Within DD-r²SCAN, a defect pair of a Mn substitutional on Ga and a Si substitutional on Ga in GaN (ground-state configuration in each charge state) (remark: not checked against measurements) is found to have a lowest eigenvalue of the elastic dipole tensor in charge state 0 (positive for lattice expansion) of -2.3 eV, an intermediate eigenvalue of the elastic dipole tensor in charge state 0 (positive for lattice expansion) of -1.7 eV and a largest principal value of the elastic dipole tensor in charge state 0 (positive for lattice expansion) of -0.2 eV.
Within hybrid DFT (HSE06), Sc on Ge's site in rutile GeO2 in P42/mnm (in its lowest form at each charge) (remark: the supercell may bias an open shell's anisotropy; not checked against measurements) is found to have a lowest eigenvalue of the elastic dipole tensor in charge state 0 (positive for lattice expansion) of 13.1 eV, an intermediate eigenvalue of the elastic dipole tensor in charge state 0 (positive for lattice expansion) of 14.8 eV and a largest principal value of the elastic dipole tensor in charge state 0 (positive for lattice expansion) of 19.9 eV.
B on Al's site next to S on N's site in wurtzite AlN in P63mc (in its lowest form at each charge) was studied in DD-r²SCAN (remark: not checked against measurements), where its lowest principal value of the elastic dipole tensor for q = -1, EF = E_VBM (positive = expansive) equals 2.9 eV, its median eigenvalue of Pij for q = -1 and EF = Ev (positive = lattice expansion) equals 6.4 eV and its largest principal value of the elastic dipole tensor in charge state -1 with the Fermi level at the VBM (positive for lattice expansion) equals 20.9 eV.
Within DFT-PBEsol, Br at an interstitial site in cubic BAs in No. 216 (in the lowest-energy configuration along its migration path) (remark: a rival form or path lies close; not checked against measurements) is found to have a lowest principal value of the elastic dipole tensor for q = -1, EF = E_VBM (positive = expansive) of 9.4 eV, a median eigenvalue of Pij for q = -1 and EF = Ev (positive = lattice expansion) of 11.8 eV and a largest principal value of the elastic dipole tensor in charge state -1 with the Fermi level at the VBM (positive for lattice expansion) of 47.7 eV.
Within DD-r²SCAN, a defect pair of substitutional Ag and H at an interstitial site in Si (ground-state configuration in each charge state) is found to have a lowest principal value of the elastic dipole tensor for q = +1, EF = E_VBM (positive = expansive) of -2.5 eV, a median eigenvalue of Pij for q = +1 and EF = Ev (positive = lattice expansion) of 5.4 eV and a largest principal value of the elastic dipole tensor in charge state +1 with the Fermi level at the VBM (positive for lattice expansion) of 14.4 eV.
Within DD-r²SCAN, a defect pair of a Ga substitutional on Al and a N substitutional on O in corundum (Al2O3) (ground-state configuration in each charge state) (remark: the supercell may bias an open shell's anisotropy; not checked against measurements) is found to have a lowest eigenvalue of the elastic dipole tensor in charge state 0 (positive for lattice expansion) of 4.6 eV, an intermediate eigenvalue of the elastic dipole tensor in charge state 0 (positive for lattice expansion) of 10.4 eV and a largest principal value of the elastic dipole tensor in charge state 0 (positive for lattice expansion) of 11.2 eV.
A defect pair of a vanadium substitutional on Si and a Si monovacancy in 4H-SiC (ground-state configuration in each charge state) was studied in DD-r²SCAN (remark: the spin is unsure; not checked against measurements), where its lowest principal value of the elastic dipole tensor for q = -1, EF = E_VBM (positive = expansive) equals 3.1 eV, its median eigenvalue of Pij for q = -1 and EF = Ev (positive = lattice expansion) equals 7.8 eV and its largest principal value of the elastic dipole tensor in charge state -1 with the Fermi level at the VBM (positive for lattice expansion) equals 9.1 eV.
A defect pair of a P substitutional on Si and a Zr monovacancy in zircon-type ZrSiO4 (ground-state configuration in each charge state) was studied in DFT (r2SCAN) (remark: not checked against measurements), where its lowest principal value of the elastic dipole tensor for q = -1, EF = E_VBM (positive = expansive) equals -4.8 eV, its median eigenvalue of Pij for q = -1 and EF = Ev (positive = lattice expansion) equals 6.3 eV and its largest principal value of the elastic dipole tensor in charge state -1 with the Fermi level at the VBM (positive for lattice expansion) equals 11.5 eV.
Within hybrid DFT (HSE06), a defect pair of a F substitutional on O and a Sc substitutional on Mg in MgO (ground-state configuration in each charge state) (remark: the supercell may bias an open shell's anisotropy; not checked against measurements) is found to have a lowest principal value of the elastic dipole tensor for q = +1, EF = E_VBM (positive = expansive) of 7.4 eV, a median eigenvalue of Pij for q = +1 and EF = Ev (positive = lattice expansion) of 7.9 eV and a largest principal value of the elastic dipole tensor in charge state +1 with the Fermi level at the VBM (positive for lattice expansion) of 10.2 eV.
A defect pair of a B substitutional on Si and a B substitutional on Si in sinoite (Si2N2O) (ground-state configuration in each charge state) was studied in hybrid DFT (HSE06) (remark: the supercell may bias an open shell's anisotropy; not checked against measurements), where its lowest principal value of the elastic dipole tensor for q = -1, EF = E_VBM (positive = expansive) equals -17.5 eV, its median eigenvalue of Pij for q = -1 and EF = Ev (positive = lattice expansion) equals -14.5 eV and its largest principal value of the elastic dipole tensor in charge state -1 with the Fermi level at the VBM (positive for lattice expansion) equals -13.2 eV.
A defect pair of a N substitutional on O and a S substitutional on O in m-HfO2 (ground-state configuration in each charge state) was studied in DFT (r2SCAN) (remark: not checked against measurements), where its lowest principal value of the elastic dipole tensor for q = +1, EF = E_VBM (positive = expansive) equals 3.8 eV, its median eigenvalue of Pij for q = +1 and EF = Ev (positive = lattice expansion) equals 11.5 eV and its largest principal value of the elastic dipole tensor in charge state +1 with the Fermi level at the VBM (positive for lattice expansion) equals 19.8 eV.
Within DD-r²SCAN, a defect pair of a S substitutional on O and a Si monovacancy in quartz (SiO2) in No. 154 (ground-state configuration in each charge state) (remark: depends on the cell's size; not checked against measurements) is found to have a lowest eigenvalue of the elastic dipole tensor in charge state 0 (positive for lattice expansion) of -20.8 eV, an intermediate eigenvalue of the elastic dipole tensor in charge state 0 (positive for lattice expansion) of 2.6 eV and a largest principal value of the elastic dipole tensor in charge state 0 (positive for lattice expansion) of 4.9 eV.
Substitutional Pd in Ge (ground-state configuration in each charge state) was studied in hybrid DFT (HSE06) (remark: the spin is unsure), where its lowest eigenvalue of the elastic dipole tensor in charge state 0 (positive for lattice expansion) equals -5.1 eV, its intermediate eigenvalue of the elastic dipole tensor in charge state 0 (positive for lattice expansion) equals -5.1 eV and its largest principal value of the elastic dipole tensor in charge state 0 (positive for lattice expansion) equals 7.6 eV.
Within hybrid DFT (HSE06), S on C's site next to a vacancy of C in C in Fd-3m (in its lowest form at each charge) is found to have a lowest principal value of the elastic dipole tensor for q = -1, EF = E_VBM (positive = expansive) of -17.2 eV, a median eigenvalue of Pij for q = -1 and EF = Ev (positive = lattice expansion) of 20.3 eV and a largest principal value of the elastic dipole tensor in charge state -1 with the Fermi level at the VBM (positive for lattice expansion) of 20.3 eV.
Within DFT (r2SCAN), a defect pair of a Ta substitutional on Sn and a Sn monovacancy in rutile SnO2 in No. 136 (ground-state configuration in each charge state) (remark: the supercell may bias an open shell's anisotropy; not checked against measurements) is found to have a lowest principal value of the elastic dipole tensor for q = -2, EF = E_VBM (positive = expansive) of 1.1 eV, a median eigenvalue of Pij for q = -2 and EF = Ev (positive = lattice expansion) of 5.8 eV and a largest principal value of the elastic dipole tensor in charge state -2 with the Fermi level at the VBM (positive for lattice expansion) of 11.6 eV.